First-principles data

compound, symmetry, case, theory, surface energy [J/m²]
CdGaSbTe, Pca21, (110) face, r2SCAN+rVV10, 0.46
Bi2MgO5, Pbca, (010) face, r²SCAN, 0.64